Simulation summary

compound; symmetry; system; method; result
Sr2Zn2As3; C2/m, #12; -; r²SCAN; "shortest Sr–neighbor distance in the first coordination shell 3.090 Å; longest center-to-vertex distance in the Sr coordination polyhedron 3.429 Å"
La3AsS3; P21/m; +1.6% uniaxial strain along [001], other dimensions held; WC; calculated energy band gap 0.3 eV
MgHg2ZnTe4; R3m, #160; -; PBEsol; volume per atom 26 Å³ per atom
MnMoFe2As4; Pm, #6; -; r²SCAN; "density ρ 7.517 g/cm3; average distance from each atom to its closest neighbor 2.443 Å; cell parameter a 5.783 Å; unit-cell parameter b 3.444 Å; c 6.237 Å; β angle of the conventional unit cell 90.49 °"